Computed values

compound  system  functional  remark  log10 of the relative uptake rate on Mo(110) versus ZrO₂ at 250 °C  log10 of the relative uptake rate on Mo(110) versus ZrO₂ at 400 °C  log10 of the relative uptake rate on Mo(110) versus ZrO₂ at 550 °C
bare Mo(110) vs. hydroxylated m-ZrO₂(1̄11), σ(μ-OH) = 4.5 nm⁻²  initial uptake of MoOCl4 with no inhibitor, P_prec = 10 Pa  transition-state theory on rev-vdW-DF2//r2SCAN+rVV10 (no better than guessing on published processes)  this method missed its lab check on sticking probabilities; first steps on ideal surfaces, not a film's selectivity; this approach missed its lab check on selectivity; uptake on Mo(110) may be too high  0.0  0.0  0.0